| Formula | System | Method | Remark | Result |
|---|---|---|---|---|
| amorphous InGaZnO4 | O atom (bonded to 2 Ga and 1 Zn; 3.42 Å from the defect) at interstitial H (charge -1; as a hydroxyl; nearest metals Ga at 2.5 Å, Ga at 2.7 Å, In at 2.7 Å, Zn at 2.7 Å and Ga at 2.8 Å) | LAK on r2SCAN geometries | such values missed their lab check; a learned potential made the glass; it may ionize in a larger cell; metals trap two of the electrons, and in HSE06 such forms are almost never as stable as charge +1; includes a lasting rearrangement of the glass | ¹⁷O NMR quadrupolar coupling parameter C_Q 5.43 MHz |
| amorphous In-Ga-Zn oxide (In:Ga:Zn = 3:1:2) | O atom (bonded to 1 In, 1 Ga and 1 Zn; 3.81 Å from the defect) at interstitial H (charge -1; as H on metal; nearest metals Zn at 1.7 Å, In at 2.0 Å, Ga at 2.9 Å, Zn at 2.9 Å and Zn at 3.2 Å) | LAK on r2SCAN geometries | such values missed their lab check; a learned potential made the glass; usually not the lowest form at this charge | ¹⁷O NMR quadrupolar coupling parameter C_Q 4.19 MHz |
| amorphous indium gallium zinc oxide with an atomic ratio of In:Ga:Zn = 2:1:1 | O atom (bonded to 1 In, 1 Ga and 2 Zn; 2.70 Å from the defect) at interstitial H (charge +1; as a hydroxyl; nearest metals Zn at 2.3 Å, Ga at 2.4 Å, Zn at 2.9 Å, Zn at 3.0 Å and In at 3.0 Å) | r²SCAN | such values missed their lab check; a learned potential made the glass; the structure isn't a minimum in HSE06 | ¹⁷O NMR quadrupolar coupling parameter C_Q 1.01 MHz; ηQ 0.82 |
| amorphous indium gallium zinc oxide with an atomic ratio of In:Ga:Zn = 2:1:2 | O atom (bonded to 1 In and 3 Zn at 1.99 to 2.20 Å), defect-free, quenched sample 1 | r2SCAN with semicore states | such values missed their lab check; a learned potential made the glass | ¹⁷O NMR quadrupolar coupling parameter C_Q -1.45 MHz |
| amorphous Ga2O3 | O atom (bonded to 3 Ga at 1.89 to 1.94 Å), defect-free, quenched sample 2 | HSE06 on r2SCAN geometries | such values missed their lab check; a learned potential made the glass | ¹⁷O NMR quadrupolar coupling parameter C_Q 5.94 MHz |
| amorphous In-Zn oxide (In:Zn = 1:3) | O atom (bonded to 4 Zn; to 1 In and 4 Zn without the defect; 2.71 Å from the defect) at interstitial H (charge -1; as H on metal; nearest metals Zn at 1.7 Å, Zn at 1.8 Å, In at 2.7 Å, Zn at 2.7 Å and Zn at 2.9 Å) | LAK on r2SCAN geometries | such values missed their lab check; a learned potential made the glass; usually not the lowest form at this charge | ¹⁷O NMR quadrupolar coupling parameter C_Q 3.56 MHz |
| amorphous indium gallium zinc oxide with an atomic ratio of In:Ga:Zn = 4:2:3 | O atom (bonded to 2 In and 2 Zn; 2.92 Å from the defect) at interstitial H (charge +1; as a hydroxyl; nearest metals Zn at 2.3 Å, Zn at 2.4 Å, Zn at 2.8 Å, In at 2.9 Å and Zn at 2.9 Å) | HSE06 on r2SCAN geometries | such values missed their lab check; a learned potential made the glass; the sign means little, as η is near 1 | ¹⁷O NMR quadrupolar coupling parameter C_Q -1.32 MHz |
| amorphous Ga-Zn oxide (Ga:Zn = 1:2) | O atom (bonded to 4 Zn; to 1 Ga and 2 Zn without the defect; 3.77 Å from the defect) at an O vacancy holding one H (charge -1; as H on metal; the missing O was bonded to 2 Ga and 2 Zn; nearest metals Ga at 1.8 Å, Zn at 2.6 Å, Zn at 2.8 Å, Zn at 3.3 Å and Zn at 3.4 Å) | HSE06 on r2SCAN geometries | such values missed their lab check; a learned potential made the glass; metals trap two of the electrons, and in HSE06 such forms are almost never as stable as charge +1; includes a lasting rearrangement of the glass | ¹⁷O NMR quadrupolar coupling parameter C_Q 2.70 MHz |
| amorphous In-Ga oxide (In:Ga = 2:1) | O atom (bonded to 1 In and 2 Ga; to 1 In and 3 Ga without the defect; 3.83 Å from the defect) at interstitial H (charge -1; as H on metal; nearest metals In at 1.9 Å, Ga at 2.4 Å, In at 2.6 Å, Ga at 2.9 Å and In at 3.0 Å) | LAK on r2SCAN geometries | such values missed their lab check; a learned potential made the glass; usually not the lowest form at this charge | ¹⁷O NMR quadrupolar coupling parameter C_Q -2.61 MHz |
| amorphous In-Ga-Zn oxide (In:Ga:Zn = 2:3:1) | O atom (bonded to 2 In, 1 Ga and 1 Zn at 1.86 to 2.25 Å), defect-free, quenched sample 2 | LAK on r2SCAN geometries | such values missed their lab check; a learned potential made the glass | ¹⁷O NMR quadrupolar coupling parameter C_Q 2.93 MHz |
| amorphous indium gallium zinc oxide with an atomic ratio of In:Ga:Zn = 1:2:1 | O atom (bonded to 1 In, 2 Ga and 1 Zn; 2.86 Å from the defect) at an O vacancy holding one H (charge +1; as H on metal; the missing O was bonded to 1 In and 2 Ga; nearest metals Ga at 1.9 Å, In at 2.0 Å, Ga at 2.9 Å, In at 3.1 Å and Zn at 3.3 Å) | LAK on r2SCAN geometries | such values missed their lab check; a learned potential made the glass; includes a lasting rearrangement of the glass | ¹⁷O NMR quadrupolar coupling parameter C_Q 2.33 MHz |
| amorphous indium gallium zinc oxide with an atomic ratio of In:Ga:Zn = 4:1:1 | O atom (bonded to 4 In; 1.79 Å from the defect) at an O vacancy (charge +2; the missing O was bonded to 2 In and 2 Zn; nearest metals In at 2.0 Å, Zn at 2.4 Å, In at 2.7 Å, Zn at 2.8 Å and In at 3.4 Å) | LAK on r2SCAN geometries | such values missed their lab check; a learned potential made the glass; includes a lasting rearrangement of the glass | ¹⁷O NMR quadrupolar coupling parameter C_Q 3.56 MHz |